Simulation summary

SiO2-covered Si3N4, Si atom (bonded to 3 N at 1.76 to 2.03 Å; 3.7 Å from the defect's centre; 5.4 Å into the amorphous Si3N4 from the interface) at an N vacancy (charge -3; 5.8 Å into the amorphous Si3N4 from the interface) in a stack
functional: HSE06
remark: one small model of the interface; atoms move off their sites
IAO atomic charge of silicon in the electronic ground state: 0.58 e

Al0.25Ga0.75N with Si3N4 films on its polar faces, Si atom (bonded to 4 N at 1.70 to 1.80 Å; 1.8 Å from the defect's centre; 2.6 Å into the amorphous Si3N4 from the interface at the metal face (0001) of Al0.25Ga0.75N) at an N dangling bond (backed by two Si) (charge -1; 3.2 Å into the amorphous Si3N4 from the interface at the metal face (0001) of Al0.25Ga0.75N) in a stack
functional: HSE06
remark: one small model of the interface; the defect has rebonded away from its first site
IAO atomic charge of silicon in the electronic ground state: 1.47 e